crystal, space group, system, method, remark, energy of substitution [eV]
Ba₂Cu₄SnGe₃, "C222, No. 21", "Bi replacing Ge (4-fold site), sublattice concentration 1/9", HSE06 hybrid DFT, -, -0.26
In₂Te₅, "P1, No. 1", "Mn replacing In (site 2 of 2), sublattice concentration 1/8", SOGGA, doubtful: it includes the strain energy of another functional's geometry, 1.06